Computed values

r2SCAN meta-GGA gives Zr3Pt2In3 intermetallic [No. 189] a calculated band gap of 0.00 eV.

r2SCAN meta-GGA predicts that the titanium phosphide Ti5P3 [No. 193] has a width of the energy range where the principal components of Re ε differ in sign of 0.00 eV and a mean imaginary part of the interband dielectric function from 800 to 2500 nm of 43.

r2SCAN meta-GGA gives NaAu2Ga4 [Pnma] an electric field gradient (EFG) V_zz at sodium nuclei of 0.37 ×10²¹ V/m², an EFG asymmetry (Na) of 0.32, an absolute value of the nuclear quadrupole coupling constant of sodium of 0.919 MHz and a highest ν_NQR(Na) of 0.467 MHz.

r²SCAN+rVV10 gives AcPtI [P-3m1] a d_NN(Pt–Pt) of 2.71 Å, a closest Pt–Ac contact distance of 3.08 Å and a closest Ac–I contact distance of 3.43 Å.

r2SCAN meta-GGA gives the calcium gold antimonide Ca2Au3Sb [No. 69] an ω_p of 3.42 eV, a Fermi velocity v_F (rms) of 5.59 ×10⁵ m/s, a figure of merit ρ_0λ of 26.5 ×10⁻¹⁶ Ω m², a minimum plasma energy ħω_p of 1.21 eV, a maximum plasma energy ħω_p of 4.14 eV and a figure of merit ρλ along the optimal transport axis of 17.2 ×10⁻¹⁶ Ω m².

r²SCAN+U predicts that the silver cobalt scandium fluoride AgCoScF6 [No. 163] has a Pugh ratio (K/G) of 3.38, a longitudinal speed of sound of 4.15 km s⁻¹, a transverse sound velocity of 1.91 km s⁻¹, an average elastic wave velocity v_m of 2.15 km s⁻¹, a Debye temperature T_D of 264 K and a minimum lattice thermal conductivity of 0.75 W m⁻¹ K⁻¹.

r²SCAN+U shifted to the HSE06 gap gives the potassium cobalt palladium oxide K2Co2PdO6 [No. 12] a long-wavelength refractive index of 2.24, a clamped-ion dielectric permittivity ε(∞) of 5.02, a refractive index at a wavelength of 589 nm of 2.36, a birefringence in the long-wavelength limit of 0.326, a birefringence (λ = 589 nm) of 0.389 and an Abbe number (ν_d) of 13.

r2SCAN meta-GGA gives ZrRh2Pt intermetallic [No. 123] a g(E_F) of 0.62 per eV per atom.